Sr₂PbNbO₆ (space group #87) was studied in r2SCAN, where its mean density of states in a window of roughly ±0.2 eV centred on EF equals 0.199 states/eV per atom and its energy relative to the P4/mmm phase equals -104.6 meV per atom.
Within LDA (VWN), TiVS₄ (space group #164) is found to have a mean density of states in a window of roughly ±0.2 eV centred on EF of 0.564 states/eV per atom, a spin polarization ratio near the Fermi energy of 3.45 % and a largest on-site spin moment of 0.230 μB.
Within PW91, TiVZn6 (space group P4/mmm) (+1% uniaxial strain along [110]) is found to have a mean density of states in a window of roughly ±0.2 eV centred on EF of 0.661 states/eV per atom.
Within PBE+D4, GaSe (space group #225) is found to have a mean density of states in a window of roughly ±0.2 eV centred on EF of 0.400 states/eV per atom, a mean Fermi velocity ⟨vF⟩ of 10.10 10⁵ m/s and an energy relative to the R3m phase of 138.8 meV per atom.
PdAu (space group #166) (+1% biaxial strain in the (0001) plane, other dimensions held) was studied in PW91, where its mean density of states in a window of roughly ±0.2 eV centred on EF equals 0.633 states/eV per atom and its mean Fermi velocity ⟨vF⟩ equals 5.152 10⁵ m/s.
Within PBEsol, SrCaFeTaO₆ (space group #216) is found to have a mean density of states in a window of roughly ±0.2 eV centred on EF of 0.275 states/eV per atom, a spin polarization ratio near the Fermi energy of 5.40 % and a largest on-site spin moment of 3.721 μB.
Mn₂NiGaN (space group #123) (+5.4% shear strain between [001] and [100]) was studied in PW91, where its mean density of states in a window of roughly ±0.2 eV centred on EF equals 0.545 states/eV per atom, its spin polarization ratio near the Fermi energy equals -1.57 % and its largest on-site spin moment equals 1.554 μB.
CuGeAl₂S₅ (space group #156) was studied in rev-vdW-DF2, where its mean density of states in a window of roughly ±0.2 eV centred on EF equals 0.357 states/eV per atom.
Within revPBE, Cs₃Bi₂ (space group #15) (+1% uniaxial strain along [100]) is found to have a mean density of states in a window of roughly ±0.2 eV centred on EF of 1.178 states/eV per atom.
Nb₂CN (space group #156) (+2.4% uniaxial strain along [1-100]) was studied in optB88-vdW, where its mean density of states in a window of roughly ±0.2 eV centred on EF equals 0.668 states/eV per atom and its mean Fermi velocity ⟨vF⟩ equals 3.789 10⁵ m/s.
Ti₂MoNbRu₄ (space group #47) (-3.6% biaxial strain in the (100) plane, other dimensions held) was studied in PBE, where its mean density of states in a window of roughly ±0.2 eV centred on EF equals 0.787 states/eV per atom, its strain energy Es equals 71.24 meV per atom and its half-trace of the in-plane stress tensor (compression negative) equals -22.92 GPa.
Within PBEsol, A15 Nb₃Si (at 6 GPa) is found to have a mean density of states in a window of roughly ±0.2 eV centred on EF of 1.232 states/eV per atom.
WReO₆ (space group #123) was studied in PBE, where its mean density of states in a window of roughly ±0.2 eV centred on EF equals 0.167 states/eV per atom.
Si5C3Ge2 (space group R3m) (at 5 GPa) was studied in GFN1-xTB (tight binding) (remark: doubtful: the k-mesh, or the interpolation on it, may be too coarse), where its mean density of states in a window of roughly ±0.2 eV centred on EF equals 0.181 states/eV per atom.
Within PBE, Ir₂GaSb (space group #187) (+3% shear strain between [11-20] and [1-100]) is found to have a mean density of states in a window of roughly ±0.2 eV centred on EF of 0.400 states/eV per atom, a mean Fermi velocity ⟨vF⟩ of 7.265 10⁵ m/s, a strain energy Es of 1.915 meV per atom and a shearing stress (τ) of 1.092 GPa.
CoCrGe₂ (space group #4) was studied in vdW-DF2, where its mean density of states in a window of roughly ±0.2 eV centred on EF equals 0.698 states/eV per atom, its spin polarization ratio near the Fermi energy equals -10.82 % and its largest on-site spin moment equals 0.959 μB.
Within PBE, IrNiSi₂ (space group #31) (+3% biaxial strain in the (001) plane) is found to have a mean density of states in a window of roughly ±0.2 eV centred on EF of 0.205 states/eV per atom, a strain energy Es of 22.98 meV per atom and a half-trace of the in-plane stress tensor (compression negative) of 8.727 GPa.
Within AM05, Ba₂TiNbO₆ (space group #123) (at 7.5 GPa) is found to have a mean density of states in a window of roughly ±0.2 eV centred on EF of 0.186 states/eV per atom.
SnCSi6 (space group R3m) (+1.5% biaxial strain in the (0001) plane, other dimensions held) was studied in GFN1-xTB (tight binding), where its mean density of states in a window of roughly ±0.2 eV centred on EF equals 0.251 states/eV per atom, its strain energy Es equals 5.842 meV per atom and its half-trace of the in-plane stress tensor (compression negative) equals 3.111 GPa.
Pb₃Si₅ (space group #25) (+2% biaxial strain in the (001) plane, other dimensions held) was studied in PBEsol, where its mean density of states in a window of roughly ±0.2 eV centred on EF equals 0.270 states/eV per atom, its strain energy Es equals 7.376 meV per atom and its half-trace of the in-plane stress tensor (compression negative) equals 2.142 GPa.
Au₂Cu₂InSn (space group #107) (+3.38% shear strain between [110] and [001]) was studied in PBE, where its mean density of states in a window of roughly ±0.2 eV centred on EF equals 0.308 states/eV per atom, its strain energy Es equals 2.216 meV per atom and its shearing stress (τ) equals 1.055 GPa.
Within PBEsol, GeSn₃C₄ (space group #160) is found to have a mean density of states in a window of roughly ±0.2 eV centred on EF of 0.172 states/eV per atom.
HfTiN (space group #65) was studied in PBEsol, where its mean density of states in a window of roughly ±0.2 eV centred on EF equals 0.452 states/eV per atom.
Within WC, a sheet of TaVNb₂S₈ (-1.2% biaxial strain in its plane) is found to have a mean density of states in a window of roughly ±0.2 eV centred on EF of 0.579 states/eV per atom and a largest on-site spin moment of 0.836 μB.
Within BLYP, LaTiFe4Si4 (space group C2/m) (+3% uniaxial strain along [010]) is found to have a mean density of states in a window of roughly ±0.2 eV centred on EF of 0.835 states/eV per atom.
Ti₃In₂Ga₃ (space group #187) (on the lattice of Sc3In2Ga3) was studied in PBE, where its mean density of states in a window of roughly ±0.2 eV centred on EF equals 0.910 states/eV per atom.
Within rev-vdW-DF2, InBP₂ (space group #164) (on the lattice of ScBP2) is found to have a mean density of states in a window of roughly ±0.2 eV centred on EF of 0.346 states/eV per atom.
high-temperature hexagonal CsCuCl₃ was studied in PBEsol, where its mean density of states in a window of roughly ±0.2 eV centred on EF equals 0.836 states/eV per atom, its spin polarization ratio near the Fermi energy equals -95.64 % and its largest on-site spin moment equals 0.541 μB. In experiments on CsCuCl3 (hexagonal, P6122), the ordered moment is 0.58 μB (for Cu, 4.2 K).
Nb₂AsP (space group #44) (+2% biaxial strain in the (001) plane) was studied in TPSS (remark: doubtful), where its mean density of states in a window of roughly ±0.2 eV centred on EF equals 0.178 states/eV per atom.
Within r2SCAN, PtCoO2 (space group R-3m) (remark: doubtful) is found to have a mean density of states in a window of roughly ±0.2 eV centred on EF of 0.125 states/eV per atom.
Within r2SCAN, TiZrCN (space group #160) is found to have a mean density of states in a window of roughly ±0.2 eV centred on EF of 0.294 states/eV per atom and a mean Fermi velocity ⟨vF⟩ of 6.815 10⁵ m/s.
Within PBE, CuFeOS (space group #156) (remark: not the ground state) is found to have a mean density of states in a window of roughly ±0.2 eV centred on EF of 0.645 states/eV per atom, a mean Fermi velocity ⟨vF⟩ of 1.812 10⁵ m/s, a spin polarization ratio near the Fermi energy of -47.36 % and a largest on-site spin moment of 3.322 μB.